According to PBEsol, a step-edge kink (close-packed B step with triangular microfacets) on the (111) facet of Pt in Fm$\bar{3}$m (unreconstructed, from the vicinal (9 11 5) surface with kinks 6.9 Å apart and terraces 8.0 Å wide, mean over the Pt atoms with 11 neighbours within 3.32 Å) has an outward displacement from the bulk position normal to the vicinal surface of 0.11 Å, a mean bond strain with respect to the bulk crystal of 0.3 % and a mean energy of the filled d states (E$_{F}$ set to zero) of -3.12 eV.
According to r2SCAN-D4/SMD//B3LYP-D4, the H$_{3}$O⁺-assisted aqueous hydrolysis of the Ge-O bond in the Ge silicate cluster GeF$_{3}$-OSi(OH)$_{3}$ (3 further explicit waters, etchant at 1 mol/L, associative path) (remark: this method missed its lab check) has a Gibbs free energy of the reactant complex relative to the separated reactants at 25 °C of 28.0 kJ/mol, a Gibbs free energy difference ΔG at 25 °C of transition state 1 (Ge-O formation accompanied by H transfer) with respect to the sum of the isolated reactants of 25.0 kJ/mol, a ΔG(INT1, adduct) at 25 °C relative to separated reactants of 0.2 kJ/mol, a relative free energy of TS2 at 25 °C (Ge-O bond formation, separated reactants taken as zero) of 12.6 kJ/mol, a Gibbs free energy of the second intermediate (adduct) relative to the separated reactants at 25 °C of -15.0 kJ/mol and a Gibbs free energy of the third intermediate (adduct) relative to the separated reactants at 25 °C of -17.1 kJ/mol.